## ZrTeO4 in P21/c, monoclinic
r2SCAN, of the electrons alone, at long wavelengths results
birefringence: 0.149
refractive index n: 2.210

## YRh5 in P6/mmm, hexagonal
the RPA on the rivals' mixture (on r2SCAN's orbitals) results
RPA energy relative to competing phases: 134 meV atom⁻¹